Computed values

Calculations on the complex formed by a Si vacancy and a C dopant on a Si site in beta-Si3N4 (charge 0, spin 1, about C1 symmetry, nucleus: Si with 4 N at 1.72 to 1.74 Å, 1.72 Å from the atom with the most spin) with r2SCAN on HSE06 geometries (remark: the ground state is unsure) yield a Voronoi spin population of the atom of 0.000 electrons.
With HSE06, we obtain for an O interstitial in monoclinic HfO2 [P2_1/c, #14] (charge +1, spin 1/2, about C1 symmetry, nucleus: Hf with 8 O at 2.04 to 2.77 Å, 2.77 Å from the atom with the most spin) a Voronoi spin population of the atom of -0.004 electrons, a p-projected spin magnetization within the atom's PAW sphere of 0.001 electrons and an integrated d spin density inside the atomic PAW sphere of -0.005 electrons.
With DD-PBE0 on HSE06 geometries, we obtain for a Zn-vacancy complex in diamond cubic Si [Fd-3m, #227] (charge -1, spin 1/2, about Cs symmetry, nucleus: Si with 3 Si at 2.36 to 2.41 Å and 1 Zn at 2.76 Å, 3.62 Å from the atom with the most spin, mean of 2 alike) a Voronoi spin population of the atom of 0.048 electrons.
Calculations on a Fe dopant on a Si site in 4H-SiC [P6_3mc, #186] (4H polytype, charge 0, spin 2, on the hexagonal site of Si, about Cs symmetry, nucleus: Fe with 4 C at 1.98 Å, part of the defect and with the most spin) with r2SCAN on HSE06 geometries yield a Voronoi spin population of the atom of 3.374 electrons.
With r2SCAN on HSE06 geometries, we obtain for H in an interstitial position in monoclinic ZrO2 (charge 0, spin 1/2, about C1 symmetry, nucleus: O with 4 Zr at 2.15 to 2.29 Å, 2.15 Å from the atom with the most spin) (remark: this charge is never the stable one) a Voronoi spin population of the atom of 0.069 electrons.
Calculations on N in an interstitial position in low quartz (SiO2) (charge 0, spin 1/2, about C1 symmetry, nucleus: Si with 4 O at 1.61 Å, 4.23 Å from the atom with the most spin) with DD-PBE0 on HSE06 geometries yield a Voronoi spin population of the atom of 0.000 electrons.
Calculations on the complex formed by a Si vacancy and a P dopant on a Si site in zinc-blende SiGe [F-43m, #216] (an ordered alloy, charge 0, spin 1/2, about C1 symmetry, nucleus: Ge with 3 Si at 2.40 to 2.41 Å, with the most spin) with PBEsol on HSE06 geometries (remark: the ground state is unsure) yield a Voronoi spin population of the atom of 0.271 electrons.
Calculations on a Fe dopant on a Sn site in tetragonal rutile SnO2 (charge +1, spin 3/2, about D2h symmetry, nucleus: Sn with 6 O at 2.04 to 2.12 Å, 3.17 Å from the atom with the most spin, mean of 2 alike) with DD-PBE0 on HSE06 geometries (remark: the ground state is unsure) yield a Voronoi spin population of the atom of 0.007 electrons.
With r2SCAN on HSE06 geometries, we obtain for N on C's site in C [Fd-3m] (charge 0, spin 1/2, about C3v symmetry, nucleus: C with 4 C at 1.53 to 1.55 Å, 2.35 Å from the atom with the most spin, mean of 3 alike) a Voronoi spin population of the atom of 0.029 electrons.
Calculations on a Ga dopant on an Al site in α-Al2O3 [R-3c, #167] (charge +1, spin 1/2, about C1 symmetry, nucleus: Al with 6 O at 1.85 to 1.97 Å, 3.33 Å from the atom with the most spin) with PBEsol on HSE06 geometries yield a Voronoi spin population of the atom of 0.000 electrons.
Calculations on N on Ge's site in diamond-cubic Ge [Fd-3m] (at the measured lattice, charge 0, spin 1/2, about C3v symmetry, nucleus: Ge with 1 N at 2.10 Å and 3 Ge at 2.50 Å, 3.44 Å from the atom with the most spin) with PBEsol on HSE06 geometries (remark: probably depends on the cell's size; sensitive to the k-mesh) yield a Voronoi spin population of the atom of 0.039 electrons.
Calculations on N on O's site next to interstitial H in Si2N2O [Cmc21] (charge +1, spin 1/2, about Cs symmetry, nucleus: Si with 4 N at 1.70 to 1.78 Å, 1.78 Å from the atom with the most spin, mean of 2 alike) with r2SCAN on HSE06 geometries yield a Voronoi spin population of the atom of -0.014 electrons.